Computed values

monoclinic La6VN (space group P21/m) was studied in r²SCAN, where its density equals 6.01 g/cm³, its cohesive energy equals 4.53 eV/atom and its states at Fermi level equals 0.83 per eV per atom.
Within r²SCAN, Pt2TeO6 (space group P31m) is found to have a density of 9.00 g/cm³, an energy above competing phases of 139 meV/atom and a cohesive energy of 4.04 eV/atom.
orthorhombic W2MnB2(111) (space group Cmmm) was studied in r²SCAN, where its surface energy equals 3.02 J/m2.
hexagonal InRuO3 (space group P63) was studied in r²SCAN (remark: the magnetic order is undecided), where its largest atomic moment equals 0.64 μB, its magnetisation equals 0.07 T, its size of the spin polarisation at Fermi level equals 100 % and its lead of parallel spins over the best other order equals 3 meV per magnetic atom.